compound & system & method & remark & result \\
\hline
a-Al$_2$O$_3$ slab with 7.2 surface OH per nm² & reaction O-H* + MoO2Cl2 → O-MoO2Cl* + HCl at a full inhibitor layer of HCOOH (bound by HCOOH + OH* → CHO2* + H2O; 4.5 per nm²), less one molecule per cell,, 1.11 nm² cell, gas at 10 Pa & transition-state theory on HSE06-D3(BJ)//r²SCAN+rVV10 & not checked against measurements; an unconfirmed saddle; one patch of a glass that a learned potential made; the slab has a lower form; with estimated vibrations & Arrhenius activation energy of the reaction from the adsorbed state (400 °C) 1.20 eV; log10 of the rate constant of the reaction from the adsorbed state in s⁻¹ (400 °C) 4.3; log10 of the reverse rate constant in s⁻¹ (400 °C) 9.4; log10 of the reaction probability per collision (400 °C) -7.0 \\
bare ruthenium(0001) & reaction Ru(EtCp)2 → C14H17Ru* + H* (by C-H scission; Ru(EtCp)2 = bis(ethylcyclopentadienyl)ruthenium) at a full inhibitor layer of butanethiol (bound by BuSH → C4H9S* + ½ H2; 5.7 per nm²), 1.57 nm² cell, gas at 10 Pa & transition-state theory on r²SCAN+rVV10 & not checked against measurements; a structure isn't fully relaxed; from a constrained structure, not a true saddle; with estimated vibrations & Arrhenius activation energy of the reaction from the adsorbed state (250 °C) 4.87 eV; log10 of the prefactor of the reaction from the adsorbed state in s⁻¹ (250 °C) 12.8; log10 of the rate constant of the reaction from the adsorbed state in s⁻¹ (250 °C) -34.1; log10 of the reaction probability per collision (250 °C) -47.9 \\
clean TiN(100) & reaction Ru(EtCp)2 → C14H17Ru* + H* (by C-H scission, on the surface's metal atoms; Ru(EtCp)2 = bis(ethylcyclopentadienyl)ruthenium) at a full inhibitor layer of N,N-dimethylaniline (bound by PhNMe2 → C8H10N* + ½ H2; 2.2 per nm²), less one molecule per cell,, 1.78 nm² cell, gas at 10 Pa & transition-state theory on rev-vdW-DF2//r²SCAN+rVV10 & not checked against measurements; a higher saddle may lie on the way; an unconfirmed saddle; its electronic state is in doubt; with estimated vibrations & Arrhenius activation energy of the reaction from the adsorbed state (250 °C) 2.45 eV; log10 of the rate constant of the reaction from the adsorbed state in s⁻¹ (250 °C) -10.2; log10 of the reverse rate constant in s⁻¹ (250 °C) 8.0; log10 of the reaction probability per collision (250 °C) -17.9 \\
bare rhodium(111) & reaction aniline → NHPh* + H* (by N-H scission), 0.99 nm² cell, gas at 10 Pa & transition-state theory on rev-vdW-DF2//r²SCAN+rVV10 & this method missed its lab check on sticking probabilities; its electronic state is in doubt; r2SCAN+rVV10's magnetism here may be an artefact & Arrhenius activation energy of the reaction from the adsorbed state (250 °C) 0.89 eV; log10 of the rate constant of the reaction from the adsorbed state in s⁻¹ (250 °C) 5.1; log10 of the reverse rate constant in s⁻¹ (250 °C) 6.3; log10 of the reaction probability per collision (250 °C) 0.0 \\
Si(100)-(2×1) with two H per dimer, one on each dimer atom & reaction AsH3 → AsH2* + H* (opening one of the surface's Si-Si bonds), 1.18 nm² cell, gas at 10 Pa & transition-state theory on ωB97M-V//r²SCAN+rVV10 & r2SCAN+rVV10 missed its lab check on sticking probabilities & Arrhenius activation energy of the reaction from the adsorbed state (250 °C) 1.96 eV; log10 of the rate constant of the reaction from the adsorbed state in s⁻¹ (250 °C) -7.2; log10 of the reverse rate constant in s⁻¹ (250 °C) -8.8; log10 of the reaction probability per collision (250 °C) -20.1 \\
bare copper(111) & reaction [CH3S]* + Ru(tmm)(CO)3 → [CH3S]Ru(tmm)(CO)2* + CO (Ru(tmm)(CO)3 = tricarbonyl(trimethylenemethane)ruthenium) at a full inhibitor layer of methanethiol (bound by MeSH → CH3S* + ½ H2; 6.1 per nm²), 1.48 nm² cell, gas at 10 Pa & transition-state theory on optB88-vdW//r²SCAN+rVV10 & not checked against measurements; an unconfirmed saddle; with estimated vibrations & Arrhenius activation energy of the reaction from the adsorbed state (250 °C) 1.87 eV; log10 of the rate constant of the reaction from the adsorbed state in s⁻¹ (250 °C) -5.0; log10 of the reverse rate constant in s⁻¹ (250 °C) 7.5; log10 of the reaction probability per collision (250 °C) -17.1 \\
OH- and NH-terminated β-Si$_3$N$_4$(0001) (6.0 OH/nm², 6.0 NH/nm²) & reaction O-H* + butanal → O-(butanal·H)*, 1.50 nm² cell, gas at 10 Pa & transition-state theory on r²SCAN+rVV10 & this method missed its lab check on sticking probabilities; an unconfirmed saddle; the slab has a lower form; with estimated vibrations & Arrhenius activation energy of the reaction from the adsorbed state (250 °C) 0.83 eV; log10 of the prefactor of the reaction from the adsorbed state in s⁻¹ (250 °C) 11.1; log10 of the rate constant of the reaction from the adsorbed state in s⁻¹ (250 °C) 3.1; log10 of the reverse rate constant in s⁻¹ (250 °C) 4.6; log10 of the forward rate per site in s⁻¹, ignoring the reverse reaction (250 °C) -2.8 \\
methylated a-SiO$_2$ representing SiOCH, with surface densities of 2.8 nm⁻² for Si-CH$_3$ and 1.4 nm⁻² for OH & reaction O-H* + Si2H6 → O-SiH2(SiH3)* + H2, 1.45 nm² cell, gas at 10 Pa & transition-state theory on HSE06-D3(BJ)//r²SCAN+rVV10 & r2SCAN+rVV10 missed its lab check on sticking probabilities; one patch of a glass that a learned potential made; the slab may have a lower form & Arrhenius activation energy of the reaction from the adsorbed state (250 °C) 1.55 eV; log10 of the rate constant of the reaction from the adsorbed state in s⁻¹ (250 °C) -3.5; log10 of the reverse rate constant in s⁻¹ (250 °C) -11.0; log10 of the reaction probability per collision (250 °C) -14.3 \\
a-HfO$_2$ slab with 6.7 surface OH per nm² & reaction O-H* + HfCl4 → O-HfCl3* + HCl at a full inhibitor layer of 2,2,6,6-tetramethyl-3,5-heptanedione (enol) (bound by Hthd + OH* → C11H19O2* + H2O; 1.7 per nm²), less one molecule per cell,, 1.19 nm² cell, gas at 10 Pa & transition-state theory on rev-vdW-DF2//r²SCAN+rVV10 & not checked against measurements; an unconfirmed saddle; one patch of a glass that a learned potential made; with estimated vibrations & Arrhenius activation energy of the reaction from the adsorbed state (250 °C) 0.55 eV; log10 of the rate constant of the reaction from the adsorbed state in s⁻¹ (250 °C) 7.8; log10 of the reaction probability per collision (250 °C) 0.0 \\
bare tungsten(110) & reaction Mo(NtBu)2(NMe2)2 → Mo(NtBu)2(NMe2)* + NMe2* (Mo(NtBu)2(NMe2)2 = bis(tert-butylimido)bis(dimethylamido)molybdenum) at a full inhibitor layer of aniline (bound by aniline → C6H6N* + ½ H2; 2.0 per nm²), less one molecule per cell,, 1.48 nm² cell, gas at 10 Pa & transition-state theory on rev-vdW-DF2//r²SCAN+rVV10 & not checked against measurements; with estimated vibrations & Arrhenius activation energy of the reaction from the adsorbed state (250 °C) 0.49 eV; log10 of the rate constant of the reaction from the adsorbed state in s⁻¹ (250 °C) 8.4; log10 of the reverse rate constant in s⁻¹ (250 °C) 2.9; log10 of the reaction probability per collision (250 °C) 0.0 \\
bare Co(0001) & reaction Ru(EtCp)2 → C14H17Ru* + H* (by C-H scission; Ru(EtCp)2 = bis(ethylcyclopentadienyl)ruthenium) at a full inhibitor layer of acetic acid (bound by AcOH → C2H3O2* + ½ H2; 6.8 per nm²), 1.47 nm² cell, gas at 10 Pa & transition-state theory on r²SCAN+rVV10 & not checked against measurements; an unconfirmed saddle; the inhibitors move aside, over an unknown barrier; with estimated vibrations & Arrhenius activation energy of the reaction from the adsorbed state (250 °C) 1.84 eV; log10 of the prefactor of the reaction from the adsorbed state in s⁻¹ (250 °C) 13.1; log10 of the rate constant of the reaction from the adsorbed state in s⁻¹ (250 °C) -4.6; log10 of the reverse rate constant in s⁻¹ (250 °C) 8.8; log10 of the reaction probability per collision (250 °C) -19.1 \\
bare molybdenum(110) & reaction AlEt3 → C6H14Al* + H* (by C-H scission; AlEt3 = triethylaluminium) at a full inhibitor layer of butanethiol (bound by BuSH → C4H9S* + ½ H2; 5.9 per nm²), less one molecule per cell,, 1.54 nm² cell, gas at 10 Pa & transition-state theory on optB88-vdW//r²SCAN+rVV10 & not checked against measurements; an unconfirmed saddle; the inhibitors move aside, over an unknown barrier; the top may be a constrained point on the way into the layer; with estimated vibrations & Arrhenius activation energy of the reaction from the adsorbed state (250 °C) 2.02 eV; log10 of the rate constant of the reaction from the adsorbed state in s⁻¹ (250 °C) -8.8; log10 of the reverse rate constant in s⁻¹ (250 °C) 8.1; log10 of the reaction probability per collision (250 °C) -19.8 \\
a-Si$_2$N$_2$O with NH$_2$, OH and NH surface densities of 1.7, 3.4 and 3.4 nm⁻² & reaction O-H* + MoO2Cl2 → O-MoO2Cl* + HCl at a full inhibitor layer of (dimethylamino)trimethylsilane (bound by SiMe3(NMe2) + H* → SiC3H9* + C2H7N; 2.5 per nm²), less one molecule per cell,, 1.18 nm² cell, gas at 10 Pa & transition-state theory on r²SCAN+rVV10 & not checked against measurements; its edge-sharing tetrahedra may be unusually reactive; one patch of a glass that a learned potential made; the slab has a lower form; with estimated vibrations & Arrhenius activation energy of the reaction from the adsorbed state (400 °C) 0.53 eV; log10 of the prefactor of the reaction from the adsorbed state in s⁻¹ (400 °C) 13.2; log10 of the rate constant of the reaction from the adsorbed state in s⁻¹ (400 °C) 9.3; log10 of the reaction probability per collision (400 °C) -1.1 \\